Task: estimate the r²SCAN+D3(BJ)-ATM result for the Mo_Ta defect (site 1 of 3) in TiTa3Nb2C3 in P3m1 (site fraction 1/12).
Answer: density of states within about 0.4 eV of the Fermi energy 0.432 states/eV per atom

Task: estimate the r²SCAN+SOC result for the Ti_Zr defect in HfZr2NbN4 in P4/mmm (site fraction 1/8).
Answer: density of states within about 0.4 eV of the Fermi energy 0.329 states/eV per atom

Q: What does LDA+U give for In2CuCl2Br2 in I4/mmm?
A: The density of states within about 0.4 eV of the Fermi energy is 0.483 states/eV per atom.

Task: estimate the DFT (PBEsol) result for Fe7Co5PdNi in P4mm.
Answer: density of states within about 0.4 eV of the Fermi energy 0.921 states/eV per atom, spin polarization near E_F -62.73 %, shear modulus (VRH average) 70.06 GPa, polycrystalline Young's modulus (Hill) 189.2 GPa, elastic constant C11 281.2 GPa and elastic constant C12 144.5 GPa

Task: estimate the optB88-vdW result for the Ta_Ti defect (15-fold site) in Ti5Sn3 in P63/mcm (site fraction 1/20).
Answer: density of states within about 0.4 eV of the Fermi energy 0.932 states/eV per atom

Q: What does DFT (PBEsol) give for the Cu_Ru defect in EuRu2P2 in I4/mmm (site fraction 1/10)?
A: The density of states within about 0.4 eV of the Fermi energy is 1.288 states/eV per atom, the spin polarization near E_F is 64.51 %, the net spin magnetisation per cell is 33.53 Bohr magnetons and the largest atomic spin magnetic moment is 6.651 Bohr magnetons.

Q: What does r²SCAN+SOC give for Au2CuSn in R3m?
A: The density of states within about 0.4 eV of the Fermi energy is 0.336 states/eV per atom.

Task: estimate the DFT (PBEsol) result for Bi substituting for Sr in α-Sr2VO4 in I4/mmm (1 in 10).
Answer: density of states within about 0.4 eV of the Fermi energy 0.271 states/eV per atom, spin polarization near E_F 71.86 %, net spin magnetisation per cell 5.287 Bohr magnetons and largest atomic spin magnetic moment 0.862 Bohr magnetons